Simulation summary

Compound & Case & Method & Remark & Result \\
\hline
Si3Ge (P-4m2) with In on 1.04% of the Si sites (3.8×10²⁰ cm⁻³) & ordered alloy, periodic array of neutral dopants, site beside 2 Si and 2 Ge, at the undoped r2SCAN lattice, site symmetry mm2, no spin-orbit coupling & r²SCAN & the same calculation in HSE06 missed its lab check; another form is close in energy, and other methods may prefer it & conductivity effective mass along c for the undoped host with rigid bands at the same hole concentration 0.322 m₀; m_opt,⊥c of the pristine host under rigid-band hole doping to the same carrier concentration 0.325 m₀ \\
4H-SiC (space group P6₃mc) with 1.56% of the Si atoms replaced by Ga (7.6×10²⁰ cm⁻³) & periodic neutral impurity centers of 3m symmetry, hexagonal site with a first shell of 4 C, pristine r2SCAN lattice vectors, non-SOC calculation & HSE06 on r2SCAN geometries & this method missed its lab check; another form is close in energy, and other methods may prefer it & conductivity effective mass along c for the undoped host with rigid bands at the same hole concentration 1.01 m₀; m_opt,⊥c of the pristine host under rigid-band hole doping to the same carrier concentration 1.08 m₀ \\
InGaZnO4 (R3m) with Ta on 6.25% of the In sites (7.7×10²⁰ cm⁻³) & crystal with Ga and Zn in separate layers, periodic array of neutral dopants, at the undoped r2SCAN lattice, no spin-orbit coupling & r²SCAN & the same calculation in HSE06 missed its lab check & c-axis electron conductivity mass of the pristine host under equivalent rigid-band n-type doping 0.606 m₀; Drude effective mass transverse to the c axis of the dopant-free host with the same number of electrons in rigid bands 0.458 m₀ \\
germanium-doped R3m InGaZnO4 with a dopant concentration of 3.1×10²¹ cm⁻³ (25% of the gallium sites) & Ga/Zn layer-ordered crystal, periodic neutral dopants, pristine r2SCAN cell, no SOC & LAK on r2SCAN geometries & the same calculation in HSE06 missed its lab check & c-axis electron conductivity mass of the pristine host under equivalent rigid-band n-type doping 0.960 m₀; Drude effective mass transverse to the c axis of the dopant-free host with the same number of electrons in rigid bands 0.555 m₀ \\